Zn2SeTe (R3m); Stillinger-Weber (force field); relative energy vs. the P3m1 polymorph: 0.00 meV per atom
CuAu-type In$_{0.5}$Ga$_{0.5}$As; LDA (remark: doubtful: it includes the strain energy of another functional's geometry); relative energy vs. the P3m1 polymorph: -18.88 meV per atom